DFT results

Calculations on HfNiCu (space group I4mm) with r2SCAN (remark: without LO-TO splitting) yield a highest optical phonon frequency at Γ of 216 1/cm.

Calculations on CoNiIr₄ (space group P4/mmm) with MACE-MPA-0 (machine-learned potential) yield a heat of formation of 0.04 eV/atom.

With GFN1-xTB (tight binding), we obtain for SnSi₆C (space group Pm) a volume per atom of 19.5 Å^3/atom.

With r2SCAN, we obtain for V₁₀InGa (space group C2/m) (under biaxial strain of +2% in the (100) plane) a mean density of states in a window of roughly ±0.4 eV centred on EF of 0.987 states/eV per atom, an elastic strain energy of 10.31 meV per atom and an average in-plane normal stress (+ tensile, − compressive) of 5.485 GPa.

Calculations on RbKZn₂P₂ (space group P-3m1) with r2SCAN (remark: without LO-TO splitting) yield a highest optical phonon frequency at Γ of 319 1/cm.

With PBEsol, we obtain for TiCo₂Pt (space group P4/mmm) (remark: doubtful: the run may have ended in a false, metastable or unconverged electronic or spin state; without LO-TO splitting) a highest optical phonon frequency at Γ of 254 1/cm.

With LDA, we obtain for Ca₂MgPAs (space group Cmc2₁) (under biaxial strain of +2.4% in the (010) plane) an elastic strain energy of 8.285 meV per atom and an average in-plane normal stress (+ tensile, − compressive) of 2.362 GPa.

Calculations on Ca₂Fe₂OS₂F₂ (space group I4/mmm) with r2SCAN (remark: without LO-TO splitting) yield a highest optical phonon frequency at Γ of 594 1/cm.

Calculations on WZnAl₂ (space group I-4m2) (under biaxial strain of -1% in the (001) plane) with HSE06 (remark: without LO-TO splitting) yield a highest optical phonon frequency at Γ of 376 1/cm.

With PBEsol, we obtain for CsK₂Br₃ (space group P-3m1) a theoretical bandgap of 4.26 eV.

With PBEsol, we obtain for AuAlF6 (space group R-3) (remark: doubtful: a missing or small moment may come from starting with too little spin, or none) a mean density of states in a window of roughly ±0.2 eV centred on EF of 1.255 states/eV per atom.

Calculations on IrPtSi2 (space group Pmc21) with r2SCAN+rVV10 yield a heat of formation of -0.77 eV/atom.